First-principles data

Formula	Symmetry	Case	Method	Remark	Result
2H-MoS2	P63/mmc	Cl on S's site next to O on S's site, 2H polytype, at the measured lattice, charge +1, atom: Mo with 1 O at 2.05 Å, 4 S at 2.39 Å and 1 Cl at 2.48 Å, 2.1 Å from the defect	PBEsol ΔSCF on r2SCAN geometries	such values missed their lab check, which had only other elements	Mo 3d core-level shift relative to the perfect crystal 0.81 eV
a-InGaZnO4	-	O atom (bonded to 1 Ga and 2 Zn; to 2 Ga and 2 Zn without the defect; 1.68 Å from the defect) at interstitial H (charge -1; as a hydroxyl; nearest metals Ga at 2.2 Å, Zn at 2.3 Å, Ga at 2.7 Å, Ga at 2.7 Å and In at 3.0 Å)	DFT (r2SCAN)	not checked against measurements; a learned potential made the glass; metals trap two of the electrons, and in HSE06 such forms are almost never as stable as charge +1; without the cell's charged background, about 0.2 eV higher per unit of positive charge; with the core hole its sign may differ	O 1s binding energy shift in the initial-state approximation, relative to the O mean in the pristine film -0.17 eV; initial-state O 1s core-level binding energy shift relative to the same atom in the defect-free structure -0.34 eV